Computed values

DFT-r2SCAN predicts that triclinic CrNi4Rh in #2 has a nearest neighbours (Ni–Ni) of 2.43 Å, a nearest neighbours (Cr–Ni) of 2.53 Å and a nearest neighbours (Cr–Rh) of 2.53 Å.
DFT-r2SCAN gives monoclinic LaAm2N3 in #12 a nearest neighbours (Am–N) of 2.46 Å and a nearest neighbours (La–N) of 2.62 Å.
r2SCAN+rVV10 predicts that orthorhombic PdTh2Se4 in #43 has a nearest neighbours (Pd–Se) of 2.52 Å and a nearest neighbours (Th–Se) of 2.94 Å.
r2SCAN+rVV10 predicts that monoclinic RbAgNdCl5 in #15 has a nearest neighbours (Ag–Cl) of 2.57 Å, a nearest neighbours (Nd–Cl) of 2.72 Å and a nearest neighbours (Rb–Cl) of 3.20 Å.